Formula; Symmetry; Case; Method; Result
rhombohedral As3In4P; R-3m, no. 166; (11-20) slab, 5.9 Å slab; DFT (r2SCAN); E_vac − EF 4.71 eV
monoclinic HfSe8Ta2Zr; Cm, no. 8; -; rVV10; density of electronic states g(E) within roughly 0.4 eV on either side of the Fermi level 0.429 states/eV per atom